{"compound": "gas-phase reaction CH3CH2OH + cyclo[OSiH2OSiH2OSiH2OSiH2] → CH3CH2OSiH2OSiH2OSiH2OSiH2OH", "system": "second reactant: a molecular model of a siloxane ring of four Si; surface modeled: silica", "method": "ωB97X-D3(BJ)", "Hirshfeld (stockholder) charge on the silicon atom at the site of reaction in the product [e]": 0.48}
{"compound": "SiO2 on the polar faces of 4H-SiC", "system": "O atom (bonded to 2 Si at 1.62 to 1.63 Å with an angle of 147°; 3.2 Å from the defect's centre; 3.8 Å into the amorphous SiO2 from the interface at the Si face (0001) of 4H-SiC) at a Si dangling bond (backed by three O) (charge 0; spin moment 1 μB; 4.6 Å into the amorphous SiO2 from the interface at the Si face (0001) of 4H-SiC) in a stack", "method": "r2SCAN ΔSCF on HSE06 geometries", "remark": "atoms' shifts narrowly missed their lab check; one small model of the interface; the mean of any spin-split line", "O 1s chemical shift from the average binding energy in the bulk-like region of the amorphous SiO₂ in the absence of the defect [eV]": -0.16}
{"compound": "Cu", "space_group": "Fm-3m", "system": "Ta-C pair (Ta on Cu's site and interstitial C), 108-site supercell, 1.98 Å apart, sharing 4 host neighbours, C beside 5 Cu", "method": "r2SCAN", "minimum C-Cu distance [Å]": 1.89}
{"compound": "InMe3 adsorbed on W(110), with half a layer of O in threefold hollows (2×1)", "system": "molecular adsorbate, areal density 0.88 nm⁻²", "method": "rev-vdW-DF2", "remark": "not checked against measurements; at best metastable, as a reacted form is lower in r2SCAN+rVV10", "adsorption energy, negative when adsorption is favourable [eV]": -0.71}